First-principles data

hexagonal La$_2$O$_3$ (P-3m1), Ti-for-La substitution, charge 0, spin 1/2, about Cs symmetry, nucleus: La with 7 O at 2.37 to 2.79 Å, 3.95 Å from the atom with the most spin, mean of 2 alike by PBEsol on HSE06 geometries (remark: hardly checked against measurements for such a metal; the isotropic part lacks core polarization) → isotropic hyperfine constant a$_{iso}$ of ¹³⁹La -3.88 MHz, axial component T of the ¹³⁹La A-tensor (A∥ = a$_{iso}$ + 2T) 0.60 MHz